{"compound": "I", "space_group": "I4/mmm", "method": "r2SCAN+rVV10", "remark": "doubtful", "average vF [10⁵ m/s]": 13.61}
{"compound": "Ni3TiSiGe", "space_group": "P-6m2", "system": "at 6 GPa", "method": "HSE06", "calculated band-gap energy [eV]": 0.0}
{"compound": "ordered Mg0.5Zn0.5O", "space_group": "Pna21", "method": "PBEsol+D3(BJ)", "calculated band-gap energy [eV]": 2.1, "experimental value": "Mg0.5Zn0.5O (alloy): band gap = 4.5 eV (film, metastable solid solution)"}
{"compound": "TbPdAl5", "space_group": "P4/mmm", "method": "GGA-PBEsol", "transverse acoustic velocity vT in polycrystalline form [km s⁻¹]": 3.509, "θD from elastic constants [K]": 442.5}